formula & space group & case & functional & result \\
\hline
niobium nitride & P6̄m2, No. 187 & carbon trapped by the niobium vacancy, C coordination: 1 N, host N off-site & r²SCAN & shortest carbon-nitrogen distance 1.32 Å; distance from C to the nearest ideal N lattice site (vacant) 0.08 Å; off-centre distance of C from the nearest Nb vacancy site 2.3 Å \\
Ti2AlN & P63/mmc & C migration by the interstitial mechanism, at rest C takes a site of N and pushes that atom out, at the highest saddle for diffusion in three dimensions, C next to 1 N & r²SCAN & shortest carbon-nitrogen distance 1.39 Å; shortest distance from C to any N site of the undistorted host lattice 1.10 Å; jump length λ of the carbon atom 2.07 Å \\